At the r²SCAN+rVV10 level, F₂ on fluorinated m-HfO₂(-111), surface F density 18.3 × 10¹⁴ cm⁻² (molecularly adsorbed at 0.76 per nm²) (remark: the surface is metastable, as it has a lower form; at best metastable, as a reacted form is lower in r2SCAN+rVV10) shows a shortest nonbonded distance from F of the adsorbed species to Hf of the substrate surface of 3.29 Å and a largest Δr(F–F) upon adsorption of 0.005 Å.